Simulation summary

| formula | space group | functional | result |
|---|---|---|---|
| Zn5HgMg2Se8 | P3m1, no. 156 | DFT-PBEsol | electron band mass 0.09 m_0 |
| ZnAl2Te4 (zinc aluminum telluride) | P-42m, no. 111 | DFT-PBEsol | formation energy -0.40 eV atom⁻¹ |